DFT results

compound	case	functional	theoretical energy gap [eV]
D022 NbPd$_3$	(100) face, 7.9 Å thin film	r²SCAN	0.00